Computed values

Task: estimate the DFT-LDA result for CuZnAs [P6₃mc, No. 186] (biaxial ε_∥ = -3%, (112̄0) plane).
Answer: D(E) averaged from about 0.2 eV below to about 0.2 eV above E_F 0.060 states/eV per atom

Task: estimate the HSE result for Au₂AgSn [P4/mmm, No. 123].
Answer: D(E) averaged from about 0.2 eV below to about 0.2 eV above E_F 0.233 states/eV per atom, Fermi-surface average of v_F 11.66 10⁵ m/s, VRH shear modulus G 15.68 GPa, Hill Young's modulus E_H 44.68 GPa, C11 104.3 GPa and C12 99.96 GPa

Task: estimate the GGA-PBEsol result for WCoFe₆ [Fmmm, No. 69] (remark: doubtful).
Answer: D(E) averaged from about 0.2 eV below to about 0.2 eV above E_F 1.349 states/eV per atom, spin polarization near the Fermi level -15.70 % and maximum local spin moment 0.932 μ_B

Q: What does r²SCAN give for MnFe₅CoNi [Immm, No. 71] (biaxial ε_∥ = +1.5%, (001) plane)?
A: The D(E) averaged from about 0.2 eV below to about 0.2 eV above E_F is 0.575 states/eV per atom, the spin polarization near the Fermi level is -42.45 % and the maximum local spin moment is 2.810 μ_B.

Q: What does rev-vdW-DF2 give for CrP₂Se₆ [R3, No. 146] (biaxial ε_∥ = -1.5%, (0001) plane)?
A: The D(E) averaged from about 0.2 eV below to about 0.2 eV above E_F is 0.483 states/eV per atom, the spin polarization near the Fermi level is 83.03 %, the maximum local spin moment is 2.492 μ_B, the strain energy is 2.818 meV per atom and the direction-averaged in-plane stress σ_ip (positive for tension) is -1.268 GPa.

Q: What does GGA-PBEsol give for Pb₂SiGe₂ [Cm, No. 8]?
A: The D(E) averaged from about 0.2 eV below to about 0.2 eV above E_F is 0.163 states/eV per atom.

Q: What does HSE give for SnSeTe [C2/m, No. 12] (biaxial ε_∥ = +1%, (100) plane) (remark: doubtful: the average over energy may be far from the value at the Fermi level itself, and can even change the other way)?
A: The D(E) averaged from about 0.2 eV below to about 0.2 eV above E_F is 0.305 states/eV per atom.

Task: estimate the DFT-LDA result for CSi₄ [Imm2, No. 44] (biaxial ε_∥ = +4.5%, (001) plane) (remark: doubtful: the k-mesh, or the interpolation on it, may be too coarse).
Answer: D(E) averaged from about 0.2 eV below to about 0.2 eV above E_F 0.047 states/eV per atom